First-principles data

Task: estimate the ωB97M-V/SMD//B3LYP-D4 result for the intermediate minimum along the reaction coordinate for Ga–Sb scission by HBr in the water-solvated GaSb model cluster Ga(OH)2(H2O)-SbH2 (3 further explicit waters, etchant at 1 mol/L, its parts already together, direct path with no adduct; at this point: with the bond whole and no new group other than water on the metal).
Answer: WBI of the Ga–Sb bond to the leaving group 0.72, intrinsic atomic orbital (IAO) charge on the Ga center 1.14 e and charge of the departing Sb atom in the intrinsic atomic orbital basis 0.67 e